When In0.25Ga0.75Sb (alloy, F-43m) is measured, the band gap is 0.5 eV (polycrystal, 300 K, electrical and optical). SCAN predicts that ordered In0.25Ga0.75Sb [Pmm2, #25] has a calculated band gap E_g of 0.00 eV. LDA gives ordered Mg0.5Zn0.5Sc2O4 [F-43m, #216] (on the lattice of MgZnIn4O8) a calculated band gap E_g of 3.22 eV.